DFT results

## CaGa2Sb2O7 (R32)
GW (G0W0 from r²SCAN) results
calculated energy gap: 5.14 eV

## Mg2Hg2SeTe3 (P3m1)
PBEsol results
calculated energy gap: 0.00 eV

## titanium cobalt antimonide TiCoSb (P4/nmm)
LAK results
mean atomic volume: 16.7 Å³ per atom

## Cu4Zn2Ge2Se5S3 (P1)
PET-OMat-S (machine-learned potential) results
Debye temperature (elastic): 289.8 K

## beryllium zinc oxide BeZnO2 (I-42d)
PET-OMAD-S+D3(BJ) (machine-learned potential) results
mean atomic volume: 8.8 Å³ per atom

## lithium silver silicide LiAg2Si (Fm-3m), with the lattice vectors of LiCu2Si
r2SCAN results
average distance from each atom to its closest neighbor: 2.468 Å
mean distance between the silver site and the 8 closest atoms: 2.468 Å

## lanthanum zinc oxide La2ZnO2 (I4/mmm)
LDA results
formation energy: -2.49 eV/atom

## strontium lanthanum silver fluoride Sr2LaAgF8 (I4/mmm)
r2SCAN results
static dielectric constant κ: 7.9

## Cr3Si-type Mo3Sn, ε_biax = -1.6% in the (110) plane
r2SCAN results
lowest zone-center optical phonon frequency (negative if imaginary): 104.8 1/cm

## barium tungsten selenide BaWSe4 (I4_1/amd), ε_biax = -1% in the (001) plane
HSE06 results
calculated energy gap: 1.64 eV

## AsCu3 (Pm-3m), P = 3 GPa
r2SCAN results
lowest zone-center optical phonon frequency (negative if imaginary): 123.8 1/cm

## magnesium zinc oxide Mg3ZnO4 (C2/m), ε_biax = +0.8% in the (010) plane
PBEsol on HSE06 bands + SOC results
directionally averaged electron mobility at room temperature: 229.5 cm²/Vs
300 K electron mobility averaged within the strain plane: 234.9 cm²/Vs
out-of-plane electron mobility at room temperature under in-plane strain: 218.8 cm²/Vs

## ScHfCu4 (P4/mmm)
PET-MAD-S 1.6 (machine-learned potential) results
lowest zone-center optical phonon frequency (negative if imaginary): 76.13 1/cm

## Pb3SeTe2 (Immm), +2% biaxial strain in the (001) plane
HSE06 results
calculated energy gap: 0.89 eV

## intermetallic V3ZnCu (I4mm)
PET-OMat-S (machine-learned potential) results
lowest zone-center optical phonon frequency (negative if imaginary): 125.8 1/cm

## intermetallic NbTa2W3 (Amm2)
PBEsol results
K_0: 256 GPa

## intermetallic Zn2GaAl (C2/m)
PBEsol results
D(E) averaged from about 0.2 eV below to about 0.2 eV above E_F: 0.312 states/eV per atom
Fermi-surface average of v_F: 13.30 10⁵ m/s

## magnesium cadmium oxide MgCdO2 (R-3m)
r2SCAN results
lowest zone-center optical phonon frequency (negative if imaginary): 161.7 1/cm
lattice thermal conductivity (κ_xx + κ_yy + κ_zz)/3 at room temperature: 8.955 W/(m·K)
κ_lat ⊥ c at room temperature: 9.193 W/(m·K)
c-axis phonon thermal conductivity κ_ph at room temperature: 8.477 W/(m·K)
Tr(κ_L)/3 at room temperature with zero isotopic mass variance: 9.217 W/(m·K)

## fluorite-type PtSn2, ε_biax = -2.4% in the (110) plane
PBEsol results
lowest zone-center optical phonon frequency (negative if imaginary): 124.1 1/cm

## Be4Se3O (P-43m), [110] axis strained uniaxially by +1%
PET-OMat-S (machine-learned potential) results
mean atomic volume: 14.4 Å³ per atom

## Ba3GeO5 (P-43m)
HSE06 results
Poisson's ratio ν_H in the Hill approximation: 0.350
polycrystalline longitudinal sound velocity: 4.497 km s⁻¹
transverse acoustic velocity v_T in polycrystalline form: 2.163 km s⁻¹
Debye temperature (elastic): 270.8 K

## Bi2TlO4F (C2/m)
r2SCAN results
mean atomic volume: 14.7 Å³ per atom

## Rb2ZrCl4Br2 (I4/m)
PBEsol results
remark: doubtful
harmonic mean of the directional hole effective masses: 1.998 m_e

## In2GaAl2N5 (Imm2)
PBEsol results
K_0: 170 GPa